According to r2SCAN, WBaN3 (space group P1, #1) has a VB1–VB2 splitting of 0.68 eV.
At the r2SCAN level, Hf2N2S (space group P6_3/mmc, #194) shows a VB1–VB2 splitting of 0.76 eV.
According to r2SCAN, K5IO6 (space group C2/m, #12) has a VB1–VB2 splitting of 0.00 eV.
At the r²SCAN+rVV10 level, Cs2PtTe2 (space group Immm) shows a VB1–VB2 splitting of 0.37 eV.
At the r2SCAN level, LaO4N (space group Pmmn, #59) shows a VB1–VB2 splitting of 0.12 eV.
At the r2SCAN level, K2NHS2O7 (space group P2_1/c, #14) shows a VB1–VB2 splitting of 0.00 eV.
At the r²SCAN+rVV10 level, C16H15N3 (space group P-1, #2) shows a VB1–VB2 splitting of 0.17 eV.
At the r²SCAN+rVV10 level, KFrI2 (space group R-3m, #166) shows a VB1–VB2 splitting of 0.00 eV.
At the r2SCAN level, K3HoP2O8 (space group P2_1/m, #11) shows a VB1–VB2 splitting of 0.00 eV.
According to r²SCAN+rVV10, AuInTe2 (space group I-42m) has a VB1–VB2 splitting of 0.00 eV.
According to r²SCAN+rVV10, RbPbCuS2 (space group P2/c) has a VB1–VB2 splitting of 0.56 eV.
At the r²SCAN+rVV10 level, Sn2MgPbCl8 (space group P2/m, #10) shows a VB1–VB2 splitting of 0.34 eV.
According to r2SCAN, BaMgZnV2O8 (space group Iba2) has a VB1–VB2 splitting of 0.00 eV.
At the r²SCAN+rVV10 level, ErRbS2 (space group R-3m, #166) shows a VB1–VB2 splitting of 0.00 eV.
According to r2SCAN, sodalite-type Al6Sr4O12Se has a VB1–VB2 splitting of 0.00 eV.
At the r2SCAN level, Zn3Rb2S4 (space group Ibam, #72) shows a VB1–VB2 splitting of 0.00 eV.
At the r2SCAN level, Ag2CdO4 (space group I41/a) shows a VB1–VB2 splitting of 0.00 eV.
At the r²SCAN+rVV10 level, KAuTe2 (space group P4/mbm) shows a VB1–VB2 splitting of 0.12 eV.
At the r²SCAN+rVV10 level, ordered MgTe0.5S0.5 (space group I-42d, #122) shows a VB1–VB2 splitting of 0.10 eV.
At the r2SCAN level, Na3AsS4 (space group P-421c) shows a VB1–VB2 splitting of 0.00 eV.
At the r2SCAN level, BiBa3NaO6 (space group R-3c, #167) shows a VB1–VB2 splitting of 0.00 eV.
According to r2SCAN, CuDyCaSe3 (space group Cmcm, #63) has a VB1–VB2 splitting of 0.00 eV.
At the r2SCAN level, GaSrS3 (space group P-1, #2) shows a VB1–VB2 splitting of 0.45 eV.
According to r2SCAN, ZrCuTlSe2S (space group Cmcm, #63) has a VB1–VB2 splitting of 0.17 eV.
At the r²SCAN+rVV10 level, C10H6CoN6NaO8 (space group P-1, #2) shows a VB1–VB2 splitting of 0.03 eV.
According to r²SCAN+rVV10, PSeBr (space group P2_1/c, #14) has a VB1–VB2 splitting of 0.22 eV.
At the r2SCAN level, PaBa2Rb3O6 (space group C2/m, #12) shows a VB1–VB2 splitting of 0.05 eV.
At the r2SCAN level, V2YK2RbO8 (space group P-3m1, #164) shows a VB1–VB2 splitting of 0.00 eV.
At the r²SCAN+rVV10 level, SrGeTe3 (space group P21/c) shows a VB1–VB2 splitting of 0.00 eV.
At the r²SCAN+rVV10 level, AuK5O2I2 (space group Pbam, #55) shows a VB1–VB2 splitting of 0.00 eV.
At the r²SCAN+rVV10 level, C6H7NO2 (space group P-1, #2) shows a VB1–VB2 splitting of 0.19 eV.
According to r2SCAN, CuPSe3 (space group P4_2/mnm, #136) has a VB1–VB2 splitting of 0.00 eV.